Computed values

formula & space group & theory & result \\
\hline
intermetallic Ca₂Pt₂Zn₃ & C2/m & r2SCAN meta-GGA & average Bader charge of Ca 1.39 e; average Bader charge of Pt -1.47 e; average Bader charge of Zn 0.06 e \\
Sb3Br2F16 & C2/c & r2SCAN+rVV10 & abs(m_spin) on Br (SOC) 0.25 Bohr magnetons; total ms (with SOC) 0.94 μB per formula unit \\